Formula & Space group & Case & Theory & Remark & Result \\
\hline
zinc-blende GaP & - & Cr$_\text{i}$, optimal growth conditions for doping, Cr at -0.19 eV on a chemical-potential scale where the pure element is 0 & r²SCAN with HSE06 band edges & a lower state may be missing; the defect may not keep this charge in a larger cell; not checked against measurements & E$_{form}$ at the VBM (q = -2) 8.47 eV \\
substitutional F on the O site in amorphous Ga-Zn-O (Ga:Zn = 1:5) & - & at an O position whose bonds to Zn were 1.96, 2.00, 2.02 and 2.03 Å long before the defect was created & HSE06 (relaxed in HSE06) & a learned potential made the glass; not checked against measurements; one site in one model & Fermi level, counted upwards from the conduction band minimum, at which the ion takes two electrons and parts into a neutral O vacancy and a distant ion (charge +1) 0.20 eV \\
interstitial fluorine in amorphous gallium zinc oxide (Ga:Zn = 1:1) & - & - & DD-PBE0 & a learned potential made the glass; not checked against measurements; a lower hop is often missed; one hop doesn't show how mobile it is & SD of the lowest hop barrier over sites, F hopping at charge -1 0.48 eV \\
amorphous SiO$_{2}$ surface with 4.1 OH groups per nm² & - & band of the O-H stretch of OH bonded to Si (one mode per cell) at the reacting site after the step O-H* + (O)2Hf(C5H5)(NMe2)* → (O)3Hf(C5H5)* + HNMe2 (earlier: HfCp(NMe2)3 binds at O-H and loses NMe2 as HNMe2, then the grafted group loses NMe2 as HNMe2 to another O-H), 1.5 nm² per periodic cell & rev-vdW-DF2 & not checked against measurements; one small patch, and a learned potential made the glass; the product may have lower forms & I$_{IR}$ per cell (E ⊥ surface) 0.5 km/mol \\
amorphous In-Zn oxide (In:Zn = 1:5) & - & O atom (bonded to 4 Zn at 1.93 to 2.09 Å), defect-free, quenched sample 5 & r2SCAN & such values missed their lab check; a learned potential made the glass & NQCC C_Q for ¹⁷O -2.52 MHz; EFG tensor asymmetry 0.46 \\
gas-phase dissociation LaCl3(thf)⁻ → LaCl3⁻ + THF & - & thf: tetrahydrofuran & ωB97M-V//ωB97X-D3(BJ) & not checked against measurements & reaction energy for dissociation at 0 K 0.49 eV \\
the aqueous equilibrium [Fe(C2H7NO)(H2O)4]²⁺ + C2H7NO ⇌ [Fe(C2H7NO)2(H2O)2]²⁺ + 2 H2O & - & ligand, in any protonation state: ethanolamine & PBE0-D3(BJ)/SMD//B3LYP-D4 with 12 explicit outer waters & the same calculation in ωB97M-V/SMD missed its lab check; the method's mean absolute error on like measurements is 3.3 log units & log K for binding at 25 °C 0.9 \\
reaction Al(dmap)I2* → AlI2* + dmap* on Al/Cu-terminated θ-CuAl2(101) & - & dmap: 1-dimethylamino-2-propoxide & RPBE//rev-vdW-DF2 & an earlier saddle may be higher & transition-state energy relative to the gas-phase reactant 0.80 eV \\
gaseous B(SiMe3)Cl2 & - & name: dichloro(trimethylsilyl)borane & binary-encounter-Bethe (BEB) theory on G0W0 levels//ωB97X-D3(BJ) & not checked against measurements & peak position of the electron-impact ionization cross section 68 eV \\
clean (100) surface of copper & - & O atom (bonded to H and C, and to Cu of the surface; donating an H bond to O) of intact adsorbed acetylacetone (enol), adsorption density 0.99 nm⁻² & r²SCAN+rVV10 & - & d(O–H) 1.01 angstrom; d(O–C) 1.42 angstrom; adsorbate–substrate bond distance d(O–Cu) 2.10 angstrom; r(H···O) as hydrogen-bond donor 1.59 angstrom; height relative to the topmost heavy atom of the surface before adsorption 2.1 angstrom \\
initially bare TiO$_{2}$-terminated tetragonal SrTiO$_{3}$(001) surface with 2 F in place of each of 9.9 O per nm² & - & reaction O(surface) + F2(g) → 2 F(surface) + 1/2 O2(g), 1.21 nm² slab cell & RPBE//r²SCAN+rVV10 & not checked against measurements; a rebuilt layer, which a real surface needn't reach; the slab may be too thin & mean energy change of the reaction on going from zero to this coverage -5.02 eV \\
clean Ru(10$\bar{1}$0) surface after uptake of 1.1 N atoms/nm² & - & removal of one surface atom as Ru(g), 0.92 nm² slab cell & RPBE//r²SCAN+rVV10 & not checked against measurements; an upper bound; its electronic state is in doubt; r2SCAN+rVV10's magnetism here may be an artefact & E$_{removal}$ (easiest site found, any ligands from the surface) 7.14 eV \\
amorphous In-Ga oxide (In:Ga = 3:1) & - & O atom (neighbours In at 2.13 Å (which has 6 O), In at 2.17 Å (5 O), In at 2.19 Å (5 O), In at 2.27 Å (6 O); 3.29 Å from the defect) at an O vacancy with one H 3.2 Å away (charge 0; as H on metal; the missing O was bonded to 4 In; the metals nearest to the vacant site are In at 1.9 Å, In at 2.0 Å, In at 2.4 Å, In at 3.8 Å and In at 3.8 Å) & LAK on r²SCAN geometries & a learned potential made the glass; it may ionize in a larger cell; this form is never the stable one in HSE06 & N$_{s}$↑ − N$_{s}$↓ in the atom's PAW sphere 0.005 electrons; α minus β p-electron population in the atom's PAW sphere 0.038 electrons \\
dissociation of adsorbed MoOF$_{4}$ into adsorbed MoF$_{4}$ and O on C$_{2}$H$_{5}$-precovered Mo(110) (3.6 C$_{2}$H$_{5}$ per nm²) & - & slab cell with a surface area of 1.12 nm² & harmonic transition-state theory on rev-vdW-DF2 & this method missed its lab check on clean surfaces' barriers; the layer rearranges into a higher form than its reference, and a lower one may exist; it may split as it lands; may be too fast, as any rise to the separated fragments isn't counted & log10 k$_{f}$(200 °C) in s⁻¹ 10.8; log10 k$_{f}$(300 °C) in s⁻¹ 11.2; log10 k$_{f}$(400 °C) in s⁻¹ 11.4 \\
monoclinic ZrO$_{2}$ & P2$_{1}$/c & Ag$_\text{Zr}$, spin magnetic moments of 0 and 1 μB in charge states +1 and 0, respectively & HISS & the same atoms are lower as another defect; the spin is unsure; one charge is never the lowest (negative U); the carrier changes its orbital on the way; one vibration describes it poorly; the host also self-traps holes; such barriers missed their lab check, and real ones can be far lower & height of the crossing point above the initial-state minimum in the configuration coordinate diagram, hole capture at q = 0 0.35 eV \\
O vacancy complexed with 2 H near the Al$_{2}$O$_{3}$/Ga-terminated GaAs(001) heterointerface & - & 0.1 Å into the amorphous Al2O3 from interface 1, the upper cation-terminated (001) face of GaAs against Al2O3 & TASK & one site in one model; one charge is only metastable; the same calculation in HSE06 missed its lab check & trap energy E$_{T}$ − E$_{V}$ for the 0/-1 transition, with respect to the GaAs valence band 1.97 eV \\
β-Si$_{3}$N$_{4}$ & P6$_{3}$/m & Si$_\text{N}$-Si$_\text{N}$ associate, charge +1, spin 1/2, on the N site with 3 Si at a mean 1.73 Å and the N site with 3 Si at a mean 1.73 Å, about C3 symmetry, nucleus: N with 3 Si at 1.72 to 1.74 Å, 3.15 Å from the atom with the most spin, mean of 6 alike & PBEsol on HSE06 geometries & this charge is never the stable one & isotropic ¹⁴N hfcc 1.17 MHz; axial part b of the ¹⁴N hyperfine interaction (A∥ = a$_{iso}$ + 2b) 0.91 MHz; C$_{Q}$(¹⁴N) -1.97 MHz; integrated spin magnetization in the atom's Voronoi volume 0.016 electrons \\
non-crystalline In-Zn oxide of metal composition In:Zn = 1:1 & - & O atom (bonded to 2 In and 2 Zn; 3.52 Å from the defect) at interstitial H (charge -1; as H on metal; nearest metals Zn at 1.7 Å, In at 1.9 Å, Zn at 2.9 Å, Zn at 3.3 Å and Zn at 3.4 Å) & LAK on r²SCAN geometries & such values missed their lab check; a learned potential made the glass; usually not the lowest form at this charge; includes a lasting rearrangement of the glass & NQCC C_Q for ¹⁷O -3.26 MHz \\
third transition state in the aqueous cleavage of the Si-N bond of SiF2-NH in the ring SiF2NH(SiH2NH) (a cluster model of silicon nitride) by HF & - & 3 further explicit waters, etchant at 1 mol/L, associative path; at this point: Si-N breaks & ωB97M-V/SMD//B3LYP-D4 & - & Si-N Wiberg bond order (bond to the leaving group) 0.17; IAO charge on the central Si atom 2.02 e; intrinsic atomic orbital (IAO) charge of the departing nitrogen -1.02 e \\
dissociation of adsorbed Al(CH$_{3}$)F into adsorbed Al(CH$_{3}$) and F on the Al/Ru-terminated RuAl(110) surface & - & - & optB88-vdW//rev-vdW-DF2 & the same calculation in rev-vdW-DF2 missed its lab check; the top lies below the separated reactants or products & E$_{a}$ from the adsorbed reactant 0.40 eV \\
amorphous In-Ga-Zn-O (In:Ga:Zn = 2:1:3) & - & In atom (with a share of the trapped electrons; neighbours O at 2.10, 2.10 and 2.14 Å; nearest metal Zn at 2.59 Å; 3.96 Å from the defect) at interstitial H (charge -1; as a hydroxyl; nearest metals Zn at 2.6 Å, Zn at 2.6 Å, In at 2.6 Å, In at 2.8 Å and In at 2.8 Å) & r2SCAN & not checked against measurements; a learned potential made the glass; it may ionize in a larger cell; metals trap two of the electrons, and in HSE06 such forms are almost never as stable as charge +1; includes a lasting rearrangement of the glass; without the cell's charged background, about 0.2 eV higher per unit of positive charge; with the core hole its sign may differ & initial-state chemical shift of the In 1s binding energy from its mean in the defect-free film -0.07 eV; initial-state In 1s core-level binding energy shift relative to the same atom in the defect-free structure -0.39 eV \\
Cu$_{2}$Al$_{3}$ & P$\bar{3}$m1 & free-standing 2.99 nm thick (0001) film, 30 atomic planes, Al termination top and bottom, bulk-truncated d$_{12}$(Al–Cu) = 0.95 Å, 300 K, I ∥ [1$\bar{1}$00] & r2SCAN & not checked against measurements; magnetic here, unlike the bulk, perhaps spuriously; another spin state competes & ballistic conductance per unit width at E − E$_{F}$ = -0.2 eV 22.1 G₀/nm; ballistic conductance per unit width at E − E$_{F}$ = -0.1 eV 21.9 G₀/nm; ballistic conductance per unit width at E − E$_{F}$ = +0.1 eV 19.9 G₀/nm; ballistic conductance per unit width at E − E$_{F}$ = +0.2 eV 19.1 G₀/nm \\
zinc-blende InP & - & Si$_\text{In}$-Mg$_\text{In}$ associate, charge 0, Cs symmetry, local vibrational mode: the 10th highest of 12 found about its light atoms, in a phonon gap & r2SCAN & its lab check passed, but had no case like this; further local modes may be missing & harmonic vibrational frequency 209 cm⁻¹; harmonic frequency with the defect's ²⁸Si replaced by ³⁰Si 208 cm⁻¹; harmonic frequency with ²⁶Mg replacing ²⁴Mg at the defect's Mg site 209 cm⁻¹ \\
Rh & Fm-3m & adsorbed atomic C on the (111) surface, unreconstructed, with the B step (close-packed, with a triangular microfacet), on the vicinal (332) surface with terraces 12.3 Å wide, one C per 8.0 Å of step, with C in the terrace's middle, in an fcc hollow, bonded to 3 Rh of the terrace & PBEsol & - & height relative to the unrelaxed terrace 1.00 angstrom; shortest carbon-rhodium distance 1.88 angstrom \\